Simulation summary

Within ωB97X-D3(BJ), the gas-phase abstraction reaction of H atoms with VCl4 to give VCl3 and HCl is found to have an entropy of activation at 298 K and 1 bar relative to the separated reactants on the triplet path of -73.1 J/(mol K). the protonolysis reaction In(CH3)3 + CH3C(O)OH → In(CH3C(O)O)(CH3)2 + CH4 in the gas phase was studied in ωB97X-D3(BJ), where its activation entropy at 298 K and 1 bar relative to the separated reactants on the singlet surface equals -181.1 J/(mol K) and its ΔE_ZPE (singlet TS minus separated reactants) equals -5.1 kJ mol⁻¹. Within ωB97X-D3(BJ), the gas-phase protolysis WBr5 + HN(CH3)2 → W(N(CH3)2)Br4 + HBr is found to have an entropy change from separated reactants to the transition state on the doublet potential energy surface at 298 K and 1 bar of -181.8 J/(mol K) and a zero-point energy correction to the activation enthalpy from separated reactants (doublet pathway) of -10.2 kJ mol⁻¹. Within ωB97X-D3(BJ), the gas-phase ligand exchange RhF6 + BCl3 → RhClF5 + BCl2F is found to have a ΔS‡ at 298 K and 1 bar, quartet path, relative to separated reactants of -125.1 J/(mol K) and a zero-point energy contribution to the activation enthalpy on the quartet path relative to isolated reactants of -1.1 kJ mol⁻¹. the gas-phase oxygen transfer Rh(hfac)(CO)2 + N2O → RhO(hfac)(CO)2 + N2 (hfac: hexafluoroacetylacetonate) was studied in ωB97X-D3(BJ), where its entropy of activation at 298 K and 1 bar relative to the separated reactants on the triplet path equals -133.9 J/(mol K) and its ΔZPVE from separated reactants to the transition state on the triplet PES equals -9.7 kJ mol⁻¹. Within ωB97X-D3(BJ), the gas-phase formation of SiCl(CH3)2(OCH2CH3) and CH4 from SiCl(CH3)3 and CH3CH2OH by protonolysis is found to have an activation entropy at 298 K and 1 bar relative to the separated reactants on the singlet surface of -169.9 J/(mol K) and a ΔE_ZPE (singlet TS minus separated reactants) of -3.7 kJ mol⁻¹. Within ωB97X-D3(BJ) (ωB97X-V for some structures), the gas-phase ligand-exchange reaction WH2(O)F2 + SiH4 → WH3(O)F + SiH3F is found to have an activation entropy at 298 K and 1 bar relative to the separated reactants on the singlet surface of -145.1 J/(mol K) and a ΔE_ZPE (singlet TS minus separated reactants) of 8.6 kJ mol⁻¹. the gas-phase abstraction Cu(hfac)(vtms) + OH → Cu(Si(CH2)(CH3)2(CHCH2))(hfac) + H2O (hfac: hexafluoroacetylacetonate, vtms: vinyltrimethylsilane, SiC5H12) was studied in ωB97X-D3(BJ), where its entropy change from separated reactants to the transition state on the doublet potential energy surface at 298 K and 1 bar equals -158.2 J/(mol K) and its zero-point energy correction to the activation enthalpy from separated reactants (doublet pathway) equals 1.0 kJ mol⁻¹. the gas-phase ligand-exchange reaction BBr3 + SiH2Cl2 → BHBr2 + SiHBrCl2 was studied in ωB97X-D3(BJ), where its activation entropy at 298 K and 1 bar relative to the separated reactants on the singlet surface equals -169.1 J/(mol K) and its ΔE_ZPE (singlet TS minus separated reactants) equals 6.1 kJ mol⁻¹. the gas-phase formation of Ru(OH)2F3 and HF from Ru(OH)F4 and H2O by protonolysis was studied in ωB97X-D3(BJ), where its ΔS‡ at 298 K and 1 bar, quartet path, relative to separated reactants equals -166.1 J/(mol K) and its zero-point energy contribution to the activation enthalpy on the quartet path relative to isolated reactants equals 5.0 kJ mol⁻¹. Within ωB97X-D3(BJ), the gas-phase formation of WO(NH2)3F and HF from WO(NH2)2F2 and NH3 by protonolysis is found to have an activation entropy at 298 K and 1 bar relative to the separated reactants on the singlet surface of -152.7 J/(mol K) and a ΔE_ZPE (singlet TS minus separated reactants) of 3.1 kJ mol⁻¹. Within ωB97X-D3(BJ), the gas-phase ligand-exchange reaction Ga(CH3)3 + GeH4 → GaH(CH3)2 + GeH3CH3 is found to have an activation entropy at 298 K and 1 bar relative to the separated reactants on the singlet surface of -158.5 J/(mol K) and a ΔE_ZPE (singlet TS minus separated reactants) of 10.7 kJ mol⁻¹. Within ωB97X-D3(BJ), the gas-phase reaction Mo(cyclo[CH2CHCHCHCHCHCH])(CO)2 + Si(NH2)(OSiH3)3 → MoH(NHSi(OSiH3)3)(cyclo[CH2CHCHCHCHCHCH])(CO)2 (second reactant: a molecular model of an amino group on oxide; surface modeled: silicon oxynitride) is found to have an activation entropy at 298 K and 1 bar relative to the separated reactants on the singlet surface of -221.8 J/(mol K) and a ΔE_ZPE (singlet TS minus separated reactants) of -6.6 kJ mol⁻¹. Within ωB97X-D3(BJ), the gas-phase formation of MoBrCl3 and HCl from MoCl4 and HBr by protonolysis is found to have an entropy of activation at 298 K and 1 bar relative to the separated reactants on the triplet path of -132.5 J/(mol K) and a ΔZPVE from separated reactants to the transition state on the triplet PES of 4.5 kJ mol⁻¹. Within ωB97X-D3(BJ) (ωB97X-V for some structures), the gas-phase oxidative addition Ru(PhEt) + HF → RuH(PhEt)F (PhEt: ethylbenzene) is found to have an entropy of activation at 298 K and 1 bar relative to the separated reactants on the triplet path of -120.1 J/(mol K) and a ΔZPVE from separated reactants to the transition state on the triplet PES of -5.0 kJ mol⁻¹. the gas-phase protolysis Ti(NH2)Br3 + NH3 → Ti(NH2)2Br2 + HBr was studied in ωB97X-D3(BJ), where its activation entropy at 298 K and 1 bar relative to the separated reactants on the singlet surface equals -161.3 J/(mol K) and its ΔE_ZPE (singlet TS minus separated reactants) equals -7.3 kJ mol⁻¹.